First-principles data

Within optB88-vdW//rev-vdW-DF2, the reaction NH2NH* → NH2* + NH* on Ir(211) (remark: the same calculation in rev-vdW-DF2 missed its lab check) is found to have a reaction barrier measured from the adsorbed reactant of 0.59 eV.